Compound & Case & Theory & Remark & ⁷³Ge isotropic HF parameter a [MHz] & ⁷³Ge axial hyperfine parameter b (defined by A∥ = a + 2b) [MHz] \\
\hline
germanium & vacancy-In pair (V_Ge–In_Ge), at the measured lattice, charge -2, spin 1/2, about C2h symmetry, nucleus: Ge with 3 Ge at 2.46 to 2.49 Å and 1 In at 2.83 Å, 3.74 Å from the atom with the most spin, mean of 2 alike & PBEsol on HSE06 geometries & probably depends on the cell's size; sensitive to the k-mesh; rough, as it's sensitive to the k-mesh; the isotropic part lacks core polarization & 2.84 & 0.08 \\